1. wurtzite GaN in P6$_3$mc, calcium on the gallium site adjacent to sulfur on the nitrogen site, charge +1, spin 1/2, about Cs symmetry, nucleus: Ga with 4 N at 1.90 to 2.02 Å, 2.02 Å from the atom with the most spin: DD-PBE0 on HSE06 geometries (remark: the isotropic part lacks core polarization) isotropic hyperfine parameter a(⁶⁹Ga) -61.6 MHz, anisotropic part (A∥ − a$_{iso}$)/2 of the ⁶⁹Ga hyperfine interaction -2.04 MHz